{"compound": "bare TiN(100)", "system": "reaction RuO4 → RuO3* + O* at a full inhibitor layer of (dimethylamino)dimethyl(octyl)silane (bound by SiMe2(nOct)(NMe2) → SiC12H28N* + ½ H2; 1.1 per nm²), 1.78 nm² cell, gas at 10 Pa", "method": "transition-state theory on optB88-vdW//r2SCAN+rVV10", "remark": "not checked against measurements; from a constrained structure, not a true saddle; other bonds change too; with estimated vibrations", "log10 of the net rate per site in s⁻¹, ignoring competing reactions (150 °C)": 4.3, "log10 of the net rate per site in s⁻¹, ignoring competing reactions (250 °C)": 4.3, "log10 of the net rate per site in s⁻¹, ignoring competing reactions (350 °C)": 4.2}
{"compound": "bare Cu(100)", "system": "reaction HfCp(NMe2)3 → Hf(NMe2)3* + C5H5* (HfCp(NMe2)3 = (cyclopentadienyl)tris(dimethylamido)hafnium), 1.01 nm² cell", "method": "r2SCAN+rVV10", "remark": "this method missed its lab check on barriers; a higher saddle may lie on the way", "transition-state energy (relative to the separated reactants) [eV]": -0.97}
{"compound": "pristine Ru(0001)", "system": "reaction CoCp2 → C10H9Co* + H* (by C-H scission; CoCp2 = bis(cyclopentadienyl)cobalt) at a full inhibitor layer of bis(dimethylamino)dimethylsilane (bound by SiMe2(NMe2)2 → SiC6H17N2* + ½ H2; 1.9 per nm²), 1.57 nm² slab cell, gas phase at 10 Pa", "method": "transition-state theory on rev-vdW-DF2//r2SCAN+rVV10", "remark": "not checked against measurements; the inhibitors move aside, over an unknown barrier; with estimated vibrations", "Arrhenius activation energy of the reaction from the adsorbed state (250 °C) [eV]": 1.00, "log10 of the rate constant of the reaction from the adsorbed state in s⁻¹ (250 °C)": 2.1, "log10 of the reverse rate constant in s⁻¹ (250 °C)": 5.3, "log10 of the reaction probability per collision (250 °C)": -9.3}
{"compound": "amorphous HfO2 surface with an OH density of 6.7 nm⁻²", "system": "trimethylindium adsorbed on a full inhibitor layer of aniline (bound by aniline + OH* → C6H6N* + H2O; 4.2 per nm²), slab cell with a surface area of 1.19 nm²", "method": "transition-state theory on HSE06-D3(BJ)//r2SCAN+rVV10", "remark": "not checked against measurements; one patch of a glass that a learned potential made; with estimated vibrations", "Arrhenius activation energy of molecular desorption (250 °C) [eV]": 0.57, "log10 of the rate constant of molecular desorption in s⁻¹ (150 °C)": 9.5, "log10 of the rate constant of molecular desorption in s⁻¹ (250 °C)": 10.8, "log10 of the rate constant of molecular desorption in s⁻¹ (350 °C)": 11.7}
{"compound": "bare Mo(110)", "system": "MoO2Cl2 adsorbed on a full inhibitor layer of acetylacetone (enol) (bound by Hacac → C5H7O2* + ½ H2; 3.3 per nm²), less one molecule per cell,, 1.54 nm² cell", "method": "r2SCAN+rVV10", "shortest distance from the molecule's Mo to the surface's Mo [Å]": 2.64}
{"compound": "amorphous MoO3 with 4.1 OH per nm² (a model of molybdenum's native oxide), carrying the product of Mo(MeCp)(CO)2(NO) → Mo(MeCp)(CO)(NO)* + CO", "system": "H2 adsorbed, 1.46 nm² cell", "method": "HSE06-D3(BJ)//r2SCAN+rVV10", "remark": "not checked against measurements; its electronic state is in doubt; one patch of a glass that a learned potential made; the precursor's own reaction is doubtful", "molecular adsorption energy (negative if bound) [eV]": -0.12}
{"compound": "amorphous Al2O3 surface with an OH density of 7.2 nm⁻²", "system": "reaction C10H23OSi* + H2 → C10H24OSi + H* at a full inhibitor layer of (dimethylamino)dimethyl(octyl)silane (bound by SiMe2(nOct)(NMe2) + H* → SiC10H23* + C2H7N; 2.7 per nm²), 1.11 nm² slab cell, gas phase at 10 Pa", "method": "transition-state theory on r2SCAN+rVV10", "remark": "this method missed its lab check on layers' densities and losses; one patch of a glass that a learned potential made; the slab has a lower form", "Arrhenius activation energy of desorption of the gaseous product (250 °C) [eV]": 0.92, "log10 of the prefactor of desorption of the gaseous product in s⁻¹ (250 °C)": 20.9, "log10 of the rate constant of desorption of the gaseous product in s⁻¹ (250 °C)": 12.0}
{"compound": "amorphous SiO2 surface with an OH density of 4.1 nm⁻²", "system": "reaction O-H* + Ru(EtCp)2 → O-Ru(EtCp)* + EtCpH (Ru(EtCp)2 = bis(ethylcyclopentadienyl)ruthenium) at a full inhibitor layer of (3-aminopropyl)triethoxysilane (bound by APTES + H* → SiC7H18NO2* + C2H6O; 1.4 per nm²), less one molecule per cell,, 1.45 nm² slab cell, gas phase at 10 Pa", "method": "transition-state theory on r2SCAN+rVV10", "remark": "not checked against measurements; one patch of a glass that a learned potential made; the slab has a lower form; with estimated vibrations", "log10 of the net rate per site in s⁻¹, ignoring competing reactions (150 °C)": -18.9, "log10 of the net rate per site in s⁻¹, ignoring competing reactions (250 °C)": -15.8, "log10 of the net rate per site in s⁻¹, ignoring competing reactions (350 °C)": -13.8}
{"compound": "La2O3(0001) (hexagonal, hydroxylated, 10.0 OH/nm²)", "system": "reaction O-H* + Ru(EtCp)2 → O-Ru(EtCp)* + EtCpH (Ru(EtCp)2 = bis(ethylcyclopentadienyl)ruthenium) at a full inhibitor layer of aniline (bound by aniline + OH* → C6H6N* + H2O; 3.3 per nm²), slab cell with a surface area of 1.20 nm²", "method": "rev-vdW-DF2//r2SCAN+rVV10", "remark": "not checked against measurements; from a constrained structure, not a true saddle; the slab has a lower form; the surface has many forms, and lower ones may exist", "transition-state energy (relative to the separated reactants) [eV]": 5.01, "activation barrier (from the adsorbed state) [eV]": 5.71, "shift of the transition-state energy by the inhibitor (inhibited less uninhibited surface, each at its best site) [eV]": 3.56}
{"compound": "amorphous Si3N4 with 4.3 NH2 and 4.3 NH per nm²", "system": "reaction N-H* + Hf(NMe2)4 → N-Hf(NMe2)3* + HNMe2 (Hf(NMe2)4 = tetrakis(dimethylamido)hafnium) at a full inhibitor layer of 1,2-ethanedithiol (bound by ethanedithiol + NH2* → C2H5S2* + NH3; 3.4 per nm²), 1.16 nm² cell, gas at 10 Pa", "method": "transition-state theory on optB88-vdW//r2SCAN+rVV10", "remark": "not checked against measurements; an unconfirmed saddle; its edge-sharing tetrahedra may be unusually reactive; one patch of a glass that a learned potential made; the reference layer relaxed to a lower form; the separated products may be too high; the slab has a lower form; with estimated vibrations", "log10 of the net rate per site in s⁻¹, ignoring competing reactions (150 °C)": -19.6, "log10 of the net rate per site in s⁻¹, ignoring competing reactions (250 °C)": -17.1, "log10 of the net rate per site in s⁻¹, ignoring competing reactions (350 °C)": -15.4}
{"compound": "pristine W(110)", "system": "tetrakis(dimethylamido)hafnium adsorbed on a full inhibitor layer of octylphosphonic acid (bound by OctPO3H2 → PC8H18O3* + ½ H2; 5.4 per nm²), slab cell with a surface area of 1.48 nm²", "method": "r2SCAN+rVV10", "shortest distance from the molecule's H to an inhibitor's H [Å]": 2.20, "height of the precursor's Hf above the undisturbed layer's top heavy atom [Å]": 3.0, "net Bader charge of the adsorbed molecule [e]": 0.01}
{"compound": "dimerized Si(100)-(2×1) surface saturated with one H atom per dimer atom", "system": "reaction MoO2Cl2 → MoOCl2* + O*, 1.18 nm² slab cell, gas phase at 10 Pa", "method": "transition-state theory on rev-vdW-DF2//r2SCAN+rVV10", "remark": "this method missed its lab check on sticking probabilities; a lower, reacted state exists; a spin crossing wasn't calculated; a structure isn't fully relaxed; the path was followed in a higher electronic state; the product can fall back, so it assumes a further step that takes 1 s; with estimated vibrations", "log10 of the net rate per site in s⁻¹, ignoring competing reactions (150 °C)": -9.3, "log10 of the net rate per site in s⁻¹, ignoring competing reactions (250 °C)": -7.8, "log10 of the net rate per site in s⁻¹, ignoring competing reactions (350 °C)": -8.2, "log10 of the net rate per site in s⁻¹, ignoring competing reactions (450 °C)": -8.8}
{"compound": "bare (110) face of NiAl", "system": "reaction BuSH → SH* + C4H9* (BuSH = butanethiol), slab cell with a surface area of 0.92 nm²", "method": "RPBE//r2SCAN+rVV10", "remark": "r2SCAN+rVV10 missed its lab check on barriers", "activation barrier (from the adsorbed state) [eV]": 1.03, "transition-state energy (relative to the separated reactants) [eV]": 1.17}
{"compound": "amorphous WO3 with 4.1 OH per nm² (a model of tungsten's native oxide), carrying the product of O-H* + Ru(EtCp)(NC4H4) → O-Ru(EtCp)* + pyrrole", "system": "H2 adsorbed, 1.46 nm² cell", "method": "rev-vdW-DF2//r2SCAN+rVV10", "remark": "not checked against measurements; includes a rearrangement of the surface; one patch of a glass that a learned potential made; the reference surface relaxed to a lower form", "molecular adsorption energy (negative if bound) [eV]": -0.42}